Calculated properties

non-crystalline SrTiO₃, reaction Ti-O + NH3 → Ti-NH2 + H-O of one molecule with one Ti-O bond, at one 1.98 Å bond picked for a low transition state and for a low product, with the attacked Ti bonded to 5 O, and the leaving O to 3 Ti and 1 Sr at angles of 96°, 107° and 156° to the bond, in the product by r2SCAN+rVV10 (remark: a learned potential made the glass; other bonds change too; the attacked bond doesn't fully break) -> atoms-in-molecules (AIM) charge on the Ti undergoing attack 2.25 e, atoms-in-molecules (AIM) net charge of the leaving oxygen -1.38 e, partial charge (Bader) on the molecule's N -1.41 e, AIM charge on the hydrogen atom being transferred 0.61 e